formula, space group, case, method, mean density of states in a window of roughly ±0.2 eV centred on EF [states/eV per atom], spin polarisation of the electronic states near the Fermi level [%], maximum local spin moment [μB]
(10-10)-oriented Co5Ni surface, "P-62m, hexagonal", 3.7 Å thick film, DFT-r2SCAN, 0.972, -74.24, 2.153